Simulation summary

| formula | space group | functional | result |
|---|---|---|---|
| bismuth zinc oxide Bi2ZnO4 | P42/mbc | r2SCAN | modulus of the zinc nuclear quadrupole coupling e²Qq/h 4.58 MHz; position of the highest-frequency peak in the zinc NQR spectrum 1.27 MHz |
| strontium manganese phosphide SrMn3P2 | C2/m | r2SCAN | Mn 3d PDOS per atom integrated over occupied states 5.7; Mn 3d-band center vs. EF (occupied states) -3.08 eV; P 3p PDOS per atom integrated over occupied states 4.4; P 3p-band center vs. EF (occupied states) -4.03 eV |
| lanthanum gallium antimonide La10Ga3Sb3 | P-62m | r2SCAN | Drude plasma frequency 1.39 eV; Fermi-surface rms average of vF 1.70 ×10⁵ m/s; λ × ρ0 47.8 ×10⁻¹⁶ Ω m²; minimum plasma frequency 1.14 eV; Drude plasma energy (maximum over directions) 1.80 eV; product of resistivity and electron mean free path along the most favourable axis 29.3 ×10⁻¹⁶ Ω m² |
| intermetallic Sc9Mg5Ni4 | P4/mmm | r2SCAN | enthalpy of formation -0.26 eV/atom |
| rubidium thallium yttrium sulfide RbTlY2S4 | P-6m2 | r2SCAN shifted to the HSE06 gap+SOC | ordinary index no at 589 nm (E ⊥ c) 2.48; refractive index along the c axis at 589 nm 2.50 |
| francium protactinium fluoride Fr2PaF6 | P-3m1 | r2SCAN | mean Bader effective charge QB of Fr 0.95 e; mean Bader effective charge QB of Pa 2.85 e; mean Bader effective charge QB of F -0.79 e |
| cesium iron oxide Cs5FeO4 | P21/c | r2SCAN+U+rVV10 | me* (18° from [001]) 0.55 m₀; electron effective mass me* along the b direction 0.56 m₀; mn* at 18° to the bc-plane normal 0.58 m₀ |
| intermetallic MgIr6Al5 | Immm | r2SCAN | imaginary part of the interband dielectric function at 3 eV 12; imaginary part of the interband dielectric function at 5 eV 7.6 |